First-principles data

Ti₂Pt₂SnPb intermetallic in P-4m2
functional: DFT-PBEsol
energy of mixing from TiPtSn and TiPtPb in the F-43m structure: -0.676 meV/atom